Computed values

1. amorphous InGaZnO4 (cooled at 3 K/ps), Zn atom (neighbours O at 1.92, 1.99 and 2.14 Å; H at 1.66 Å; nearest metal Ga at 2.94 Å; 1.66 Å from the defect) at an O vacancy holding two H (charge 0; as two H on metals; the missing O was bonded to 3 In and 1 Zn; nearest metals Zn at 1.9 Å, In at 2.2 Å, In at 2.2 Å, In at 2.3 Å and Ga at 3.1 Å): LAK on r²SCAN geometries (remark: such values missed their lab check; a learned potential made the glass) C_Q(⁶⁷Zn) 19.0 MHz, EFG asymmetry parameter η 0.24